According to HSE06, on the structure from r2SCAN+U, beta-copper(II) pyrovanadate has an electronic permittivity of 4.09.
According to PBEsol, BaGa3AlThN6 (space group P1) has an electronic permittivity of 6.78, a lowest optical vibration at Γ of 71 cm⁻¹, a highest vibration at Γ, with the longitudinal shift of 809 cm⁻¹ and a mean frequency of the polar vibrations of 173 cm⁻¹.
At the r2SCAN level, Si(BO₃)F (space group R3) shows an electronic permittivity of 1.92, a lowest optical vibration at Γ of 65 cm⁻¹ and a highest vibration at Γ, with the longitudinal shift of 1479 cm⁻¹.
At the r2SCAN level, Mg2W3O8 (space group P63mc) shows an electronic permittivity of 5.11, a lowest optical vibration at Γ of 61 cm⁻¹ and a highest vibration at Γ, with the longitudinal shift of 845 cm⁻¹.
According to r2SCAN, Li2BaSn2Te4 (space group R-3m) has an electronic permittivity of 10.12.
At the r2SCAN level, cubic perovskite BZO shows an electronic permittivity of 4.48, a lowest optical vibration at Γ of 104 cm⁻¹, a highest vibration at Γ, with the longitudinal shift of 691 cm⁻¹, a mean frequency of the polar vibrations of 126 cm⁻¹ and a least principal static permittivity of 54.5. Experiment gives it an electronic permittivity of 4.
At the r2SCANh level, BaTiOF₄ (space group C2/c) shows an electronic permittivity of 3.02, a lowest optical vibration at Γ of -278 cm⁻¹ and a highest vibration at Γ, with the longitudinal shift of 810 cm⁻¹.
At the r2SCAN+U level, Cu₂MgTiO₄ (space group C2/m) shows an electronic permittivity of 5.74, a lowest optical vibration at Γ of 81 cm⁻¹, a highest vibration at Γ, with the longitudinal shift of 768 cm⁻¹, a lowest polar vibration of 107 cm⁻¹ and a static birefringence of 3.65.
According to r2SCAN+U, MgWO4 (space group C2/m) has an electronic permittivity of 3.36, a lowest optical vibration at Γ of 62 cm⁻¹, a highest vibration at Γ, with the longitudinal shift of 1047 cm⁻¹, a lowest polar vibration of 239 cm⁻¹ and a static birefringence of 0.27.
According to HSE06, MoO3 (space group Pbcn) has an electronic permittivity of 4.62, a lowest optical vibration at Γ of 29 cm⁻¹, a highest vibration at Γ, with the longitudinal shift of 1080 cm⁻¹, a largest principal Born charge of Mo of 10.18 e and a largest principal refractive index of 2.39. In experiments on MoO3 (Pnma), the electronic permittivity is 5 (300 K, average over directions).
At the r2SCAN level, MgAl₃GeN₅ (space group P2₁) shows an electronic permittivity of 4.37, a lowest optical vibration at Γ of 121 cm⁻¹ and a highest vibration at Γ, with the longitudinal shift of 886 cm⁻¹.
According to PBEsol+U, HfVF₆ (space group Fm-3m) has an electronic permittivity of 2.34, a lowest optical vibration of 25 cm⁻¹, a highest vibration at Γ, with the longitudinal shift of 650 cm⁻¹, a largest principal refractive index of 1.53 and a largest principal Born charge of Hf of 4.79 e.
According to HSE06, on the structure from r2SCAN+U, NbMoO₄ (space group I4₁md) has an electronic permittivity of 6.92.
According to r2SCANh, sodium perrhenate (NaReO₄) (space group Cmcm) has an electronic permittivity of 2.44, a lowest optical vibration at Γ of 48 cm⁻¹ and a highest vibration at Γ, with the longitudinal shift of 1043 cm⁻¹.
At the r2SCAN0 level, Ba2Mg(BO3)2 (space group R-3m) shows an electronic permittivity of 3.08, a lowest optical vibration at Γ of 63 cm⁻¹ and a highest vibration at Γ, with the longitudinal shift of 1377 cm⁻¹.
At the r2SCAN level, A-lanthana shows an electronic permittivity of 4.45, a lowest optical vibration at Γ of 102 cm⁻¹ and a highest vibration at Γ, with the longitudinal shift of 558 cm⁻¹. In the lab, it shows an electronic permittivity of 4 (from refractive index squared).
According to r2SCAN, K₂NaSbSeS₃ (space group Cm) has an electronic permittivity of 4.14.
According to HSE06, on the structure from r2SCAN, GdB3O6 (space group Cc) has an electronic permittivity of 2.43.
According to r2SCAN0, Rb2HfO3 (space group Cmc21) has an electronic permittivity of 2.47, a lowest optical vibration at Γ of 54 cm⁻¹ and a highest vibration at Γ, with the longitudinal shift of 822 cm⁻¹.
At the HSEsol level, AgAuI2 (space group Ibam) shows an electronic permittivity of 4.43, a lowest optical vibration at Γ of 25 cm⁻¹ and a highest vibration at Γ, with the longitudinal shift of 194 cm⁻¹.
According to r2SCAN, GeSi₂O₆ (space group C2/c) has an electronic permittivity of 2.55, a lowest optical vibration at Γ of 70 cm⁻¹ and a highest vibration at Γ, with the longitudinal shift of 1193 cm⁻¹.
According to r2SCAN, MgTiAs₂O₆ (space group P3m1) has an electronic permittivity of 4.35, a lowest optical vibration at Γ of 103 cm⁻¹ and a highest vibration at Γ, with the longitudinal shift of 882 cm⁻¹.
According to r2SCANh, Pb₄La₄Ti₇O₂₄ (space group P3) has an electronic permittivity of 5.96, a lowest optical vibration at Γ of -88 cm⁻¹ and a highest vibration at Γ, with the longitudinal shift of 805 cm⁻¹.
At the HSE06+D3 level, molybdenum ditelluride (MoTe₂) (space group P6₃/mmc) shows an electronic permittivity of 16.43, a lowest optical vibration at Γ of 37 cm⁻¹ and a highest vibration at Γ, with the longitudinal shift of 314 cm⁻¹. Experimentally, it has an electronic permittivity of 8.4 (2H, along c, 77 K, derived from reflectance at 1.6 um, liquid-nitrogen temperature).